When Ca interstitial migration in beta-gallia (No. 12) (path: the lowest for long-range travel along one line, charge +2) is calculated with DFT-PBEsol (remark: a rival form or path lies close; not checked against measurements), the ΔP_min, lowest principal value of the transition-state elastic dipole tensor less the orientational average of the ground-state one (P > 0 for expansion) is -7.3 eV, the intermediate principal value of the saddle-point elastic dipole tensor relative to the orientation-averaged ground state (positive = expansive) is 3.9 eV and the ΔP_max, largest principal elastic dipole of the transition state after subtracting the orientation-averaged ground-state dipole (positive for dilatation of the crystal) is 13.5 eV.

When the magnesium–titanium neutral-atom pair in isolation (lowest-energy electronic solution found, head-on encounter, energy as E_CM) is calculated with scalar-relativistic Hartree-Fock (remark: not checked against measurements), the internuclear separation at closest approach for E = 3 eV is 2.079 Å, the internuclear separation at closest approach for E = 10 eV is 1.560 Å, the internuclear separation at closest approach for E = 30 eV is 1.218 Å, the internuclear separation at closest approach for E = 100 eV is 0.914 Å, the internuclear separation at closest approach for E = 300 eV is 0.631 Å and the internuclear separation at closest approach for E = 1000 eV is 0.4202 Å.

We ran DFT-HSE06 on an Al atom (bonded to 4 O at 1.69 to 1.99 Å; 3.2 Å from the defect's centre; 1.2 Å into the amorphous Al2O3 from the interface) at an O vacancy with added 2 H (charge +4; 0.3 Å into the amorphous In3GaZn2O8 from the interface) in a stack of amorphous Al2O3/amorphous In3GaZn2O8 heterostructure (remark: one small model of the interface; includes a wider rearrangement of the stack; the passivant doesn't stay bonded at the defect; a lower structure may be missing) and found that its q_IAO(Al) in the ground state is 1.35 e.

We ran DFT-r2SCAN on the Σ67 (776)[1-10] symmetric tilt grain boundary in bcc Ta (remark: not checked against measurements; may depend on the cell's size) and found that its work of separation from the relaxed surface energies of the pristine crystal is 4.45 J/m^2.

We ran ωB97M-V//ωB97X-D3(BJ) on the gas-phase dissociative ionization e⁻ + TaF4(NHMe) → TaF3(NHMe)⁺ + F + 2 e⁻ (remark: not checked against measurements) and found that its minimum energy thermochemically required for the reaction at 0 K is 12.77 eV.

We ran RPBE + transition-state theory with a kT/h prefactor on a regular Zn-O bond near the interface of amorphous HfO2 on amorphous InGaZn4O7 (0.2 Å into the amorphous HfO2 from interface 1, total charge 0, reaction: Zn-O + H2 → Zn-H + H-O) (remark: one path at one site in one model; an end point may not be fully relaxed; the reactants have a lower arrangement; not checked against measurements) and found that its log10 of the ZPE-corrected forward rate constant in s⁻¹ at 125 °C is 9.6 and its log10 of the ZPE-corrected forward rate constant in s⁻¹ at 400 °C is 11.2.

When dissociative ionization of gas-phase CHBrI2 by electron impact to give CHI2⁺ + Br + 2e⁻ is calculated with r2SCAN-D4//ωB97X-D3(BJ), the minimum energy thermochemically required for the reaction at 0 K is 10.14 eV.

We ran transition-state theory on ωB97M-V//PBE0-D3(BJ) on the gas-phase reaction ZnCl(NEt2) → ZnCl(NHEt) + C2H4 (remark: not checked against measurements) and found that its log10(k∞/s⁻¹) at 200 °C is -17.5, its log10(k∞/s⁻¹) at 300 °C is -12.0 and its log10(k∞/s⁻¹) at 400 °C is -8.2.

When the yttrium–xenon neutral-atom pair in isolation (most stable electronic state found, E = 0 for the dissociated atoms) is calculated with scalar-relativistic MP2 (remark: not checked against measurements; less sure, as one determinant describes the pair poorly), the interaction energy ΔE_int at 2 Å is 9.514 eV.

When the reaction [Cl]* + Ru(EtCp)2 → EtCp* + [Cl]Ru(EtCp) (Ru(EtCp)2 = bis(ethylcyclopentadienyl)ruthenium) at a full inhibitor layer of trichloro(propyl)silane (bound by Si(nPr)Cl3 → SiC3H7Cl2* + Cl*; 2.0 per nm²) on bare Cu(111) (1.48 nm² cell) is calculated with r2SCAN+rVV10 (remark: not checked against measurements), the reaction energy from the separated reactants to the separated products is 2.79 eV.

When the reaction Y-O + H2O → Y-OH + H-O of one molecule with one Y-O bond in non-crystalline Y2O3 (average of 3 typical bonds) is calculated with r2SCAN+rVV10 (remark: this method missed its lab check on reaction energies; a learned potential made the glass; the search is unsure in glasses with a metal; many such bonds gave no path; at some sites the attacked bond doesn't fully break), the energy of reaction from the separated gas molecule and glass, negative when energetically favored is -0.85 eV.

We ran PBEsol (partly with r2SCAN force constants) + T-matrix and Boltzmann transport on oxygen vacancies in IGZO (ZnInGaO4) (No. 160) (1 × 10²⁰ cm⁻³ defects of charge +2 on oxygen sites surrounded by 1 Ga and 3 Zn, ordered structural model, phonon scattering by carriers ignored, mean over crystal directions) (remark: the same calculation in r2SCAN missed its lab check on dopants that give free carriers; the defect's scattering is probably a little low; the real, disordered material conducts heat much less well; probably a little high, from the phonon mesh; a lower structure may have been missed; this charge state may not be the stable one) and found that its relative lowering of the 300 K lattice thermal conductivity is 26 % and its increase in thermal resistivity at room temperature is 15 m K/kW.

When a Ga atom (bonded to 4 O and 1 H; to 5 O without the defect; 1.89 Å from the defect) at an O vacancy holding one H (charge -1; as H on metal; the missing O was bonded to 3 Ga; nearest metals Ga at 1.6 Å, In at 1.8 Å, Ga at 2.1 Å, Ga at 3.1 Å and Ga at 3.4 Å) in amorphous ternary oxide containing indium and gallium in a mole ratio of 1 to 5 is calculated with DFT-r2SCAN (remark: such values missed their lab check; a learned potential made the glass; metals trap two of the electrons, and in HSE06 such forms are almost never as stable as charge +1), the ⁷¹Ga QCC (C_Q) is -27.1 MHz and the asymmetry parameter of the nuclear quadrupole interaction is 0.77.

We ran harmonic transition-state theory on RPBE//rev-vdW-DF2 on SiI3N(CH3)2* → SiI2N(CH3)2* + I* on the Si-terminated (10-11) surface of hexagonal MoSi2 (remark: the surface itself rearranges; the reactant is unbound in this method, so this means little) and found that its log10(k_1/s⁻¹), forward step, T = 200 °C is 7.3, its log10(k_1/s⁻¹), forward step, T = 300 °C is 8.3 and its log10(k_1/s⁻¹), forward step, T = 400 °C is 9.0.

When the metathesis reaction SiCl(CH3)3 + BH3 → SiHCl(CH3)2 + BH2CH3 in the gas phase is calculated with ωB97X-D3(BJ), the Si-H bond length in the first product (bond formed by the reaction) is 1.48 Å, the BO_Mayer(Si–H) of the new bond in product 1 is 0.95, the net atomic charge of Si in the first product by Hirshfeld partitioning is 0.37 e, the r(B–C) for the bond formed in the second product is 1.56 Å, the Mayer bond order (MBO) of the newly formed B–C bond in the second product is 1.16 and the Hirshfeld charge at the B center of the second product is 0.18 e.

We ran r2SCAN+rVV10 on ferroelectric orthorhombic (Pca2_1) HfO2(001) sandwiched between short-circuited Si-terminated MoSi2(001) electrodes (8 cation planes thick, tetragonal MoSi2 strained to fit the film, abrupt single-domain model, polarization counted from cubic fluorite) (remark: not checked against measurements) and found that its out-of-plane polarization P_z of the film's central structure, evaluated at zero field with cubic fluorite as the reference is 62.7 μC/cm², its electric displacement D at the film center is 64.5 μC/cm², its mid-film strain along the film normal, referenced to bulk with identical in-plane lattice constants is -0.4 % and its mean out-of-plane polar shift between the cation and anion sublattices in the bulk is 0.29 Å.

When the cobalt acetylacetonate complex Co(acac)2 adsorbed on Co(0001) (acac: acetylacetonate) is calculated with optB88-vdW//rev-vdW-DF2 (remark: the same calculation in rev-vdW-DF2 missed its lab check on binding energies), the ΔG of adsorption at 200 °C and a pressure of 10 Pa, harmonic adsorbate model is -0.91 eV, the ΔG of adsorption at 300 °C and a pressure of 10 Pa, harmonic adsorbate model is -0.56 eV and the ΔG of adsorption at 400 °C and a pressure of 10 Pa, harmonic adsorbate model is -0.21 eV.

We ran harmonic transition-state theory on rev-vdW-DF2 on cyclo[C(C(C)(CH2))CCHC(CH3)(O)CHCH]_ad + O_ad → cyclo[C(C(C)(CH2))CCC(CH3)(O)CHCH]_ad + OH_ad on the (10-11) surface of Ru (remark: this method missed its lab check on barriers; the barrier may be too low, as DFT didn't follow the whole path) and found that its lg(k_f/s⁻¹) at 200 °C, site-normalised, unit coverages is -3.1, its lg(k_f/s⁻¹) at 300 °C, site-normalised, unit coverages is -0.2, its lg(k_f/s⁻¹) at 400 °C, site-normalised, unit coverages is 1.8 and its log10 of the reverse rate constant in s⁻¹ at 300 °C, per site at unit coverages is 3.5.

When free-standing graphene with a trivacancy (supercell containing 69 atoms, periodic in-plane) is calculated with r2SCAN+rVV10, the work function is 4.80 eV.

We ran DFT-r2SCAN on wurtzite Al0.75Sc0.25N containing 12.5 at.% lutetium relative to total cations (zero stress, single Al30Sc12Lu6N48 SQS, lowest-energy unconstrained switching path found, 48 f.u. reversed) (remark: not checked against measurements) and found that its polarization reversal barrier is 59.0 meV per formula unit.

We ran HSE06-D3(BJ)//r2SCAN+rVV10 on the reaction O-Hf(NMe2)3* + H2O → O-Hf(NMe2)2(OH)* + HNMe2 (co-reactant's ligand exchange; following O-H* + Hf(NMe2)4 → O-Hf(NMe2)3* + HNMe2; the grafted Hf is bonded to two O of the surface) on hydroxylated monoclinic HfO2(-111), with 2.3 terminal OH and 2.3 bridging OH per nm² (1.31 nm² cell) (remark: not checked against measurements) and found that its ΔE_ads before reaction (negative if bound) is -1.26 eV, its reaction energy from separated reactants to separated products is -0.63 eV, its E(adsorbed products) − E(separated reactants), before desorption is -0.88 eV and its E_des (product) is 0.25 eV.

When the reaction O-SiMe3* + ZrCp(NMe2)3 → O-Zr(C5H5)(NMe2)2* + SiMe3(NMe2) (inhibitor's displacement; following O-H* + SiMe3(NMe2) → O-SiMe3* + HNMe2; the grafted Si is bonded to one O of the surface) on hydroxylated α-cristobalite SiO2(101) with 4.9 single silanols per nm² (1.63 nm² simulation cell) is calculated with rev-vdW-DF2//r2SCAN+rVV10 (remark: not checked against measurements; a lower path may exist; includes a rearrangement after desorption), the max(E_j − E_i) over all states i and later states j of the reaction path, including the desorbed state is 2.27 eV.

When the gas-phase dissociative ionization e⁻ + MoCl3(NCMe) → MoCl3 + MeCN⁺ + 2 e⁻ (NCMe: acetonitrile) is calculated with B2GP-PLYP-D3(BJ)//ωB97X-D3(BJ) (remark: not checked against measurements), the minimum energy thermochemically required for the reaction at 0 K is 12.88 eV.

We ran ωB97M-V/SMD//B3LYP-D4 with no outer waters on aqueous [Mn(H3SiO4)(H2O)5]⁺ (octahedral, sextet, ligand bound by 1 O, protonated at O ×3; ligand, in any protonation state: silicate) and found that its Mn charge in Knizia's intrinsic atomic orbital scheme is 1.45 e, its q_IAO(H3SiO4 ligand) is -0.74 e, its mean q_IAO per H₂O ligand is 0.06 e, its most positive H atomic charge (IAO) is 0.431 e and its Mn atomic spin density is 4.79.

When P-segregated Mo(001)/TiN(001) coincidence interface (areal solute density 1/0.79 nm⁻², commensurate 8:9 surface cells, θ = 45°, ε(TiN) = -0.7%, -0.7%) is calculated with DFT-r2SCAN (remark: not checked against measurements; an idealized interface, with no sites tried inside the TiN), the E_seg^FS, solute from a bulk substitutional site in Mo to the Mo fracture surface (negative = binding) is -3.56 eV.

When platinum (Pt) (No. 225) is calculated with rev-vdW-DF2, the cohesive energy of the solid is 5.90 eV atom⁻¹. Measurements on it find a cohesive energy of 565.4 kJ/mol.

We ran HSE06 (partly with r2SCAN force constants) + T-matrix and Boltzmann transport on Ti replacing Si in β-trisilicon tetranitride (No. 176) (neutral charge state, defect density 1×10²⁰ cm⁻³) (remark: the same calculation in r2SCAN missed its lab check; this method makes the pure crystal's conductivity far too high) and found that its average phonon-defect scattering rate at 2 THz is 0.61 ns⁻¹, its average phonon-defect scattering rate at 3 THz is 8.0 ns⁻¹, its average phonon-defect scattering rate at 4 THz is 18 ns⁻¹, its average phonon-defect scattering rate at 6 THz is 140 ns⁻¹, its average phonon-defect scattering rate at 8 THz is 120 ns⁻¹ and its average phonon-defect scattering rate at 12 THz is 91 ns⁻¹.

When the dissociation of adsorbed CH4 into adsorbed CH3 and H on Mo(110) is calculated with r2SCAN+rVV10//rev-vdW-DF2 (remark: the same calculation in rev-vdW-DF2 missed its lab check), the activation energy from the adsorbed reactant is 0.65 eV and the transition-state energy referenced to the vapor-phase reactant is 0.49 eV.

We ran DFT-r2SCAN on an In atom (bonded to 6 O; 3.66 Å from the defect) at interstitial H (charge -1; as H on metal; nearest metals In at 1.8 Å, In at 2.1 Å, Zn at 2.3 Å, In at 3.2 Å and In at 3.3 Å) in amorphous 5:1:3 indium-gallium-zinc oxide (remark: not checked against measurements; a learned potential made the glass; usually not the lowest form at this charge; includes a lasting rearrangement of the glass; without the cell's charged background, about 0.2 eV higher per unit of positive charge; with the core hole its sign may differ) and found that its initial-state In 1s core-level binding energy shift relative to the In average in the defect-free film is -0.16 eV and its initial-state In 1s core-level binding energy shift relative to the same atom in the defect-free structure is 0.03 eV.

We ran binary-encounter-Bethe (BEB) theory on Hartree-Fock orbitals with an ωB97M-V threshold on gaseous SiCl(NCO) (name: chloro(isocyanato)silicon) (remark: not checked against measurements) and found that its total electron ionization (EI) cross-section maximum is 9.86 Å² and its peak position of the electron-impact ionization cross section is 77 eV.

When hcp Ti (30-32)[1-210] symmetric tilt grain boundary is calculated with DFT-r2SCAN (remark: not checked against measurements; r2SCAN puts another bulk phase lower; may depend on the cell's size), the work of separation from the relaxed surface energies of the pristine crystal is 3.43 J/m^2.

We ran DFT-r2SCAN on YNi2Si2 (No. 139) (remark: not checked against measurements) and found that its ballistic-limit conductance per cross-sectional area, current crossing the (001) plane is 0.788 ×10¹⁵ S/m², its ballistic-limit conductance per cross-sectional area, current crossing the (100) plane is 0.671 ×10¹⁵ S/m², its ballistic-limit conductance per cross-sectional area, current crossing the (110) plane is 0.641 ×10¹⁵ S/m², its ballistic-limit conductance per cross-sectional area, current crossing the (101) plane is 0.714 ×10¹⁵ S/m², its ballistic-limit conductance per cross-sectional area, current crossing the (111) plane is 0.669 ×10¹⁵ S/m² and its ⟨G/A⟩ in the ballistic limit, averaged over all plane normals is 0.725 ×10¹⁵ S/m².